[r²SCAN+rVV10] Sn2Mo3O8 (R3m): volume = 14.7 Å³/atom
[r²SCAN+U] LaTi7O12 (Pca2_1): volume = 11.8 Å³/atom
[r²SCANh] NaFe4In2SbO12 (Pmma): volume = 11.6 Å³/atom
[r2SCAN] K2CoO3 (P2_1/m): volume = 17.2 Å³/atom
[r²SCAN+U] RbFeRh2O6 (R-3): volume = 16.1 Å³/atom
[r2SCAN] CaIr3 (P3m1): volume = 17.0 Å³/atom
[r2SCAN] Sn3Si3Bi (P3): volume = 29.5 Å³/atom
[r2SCAN] SrCe5Ni3 (P2_1/m): volume = 24.6 Å³/atom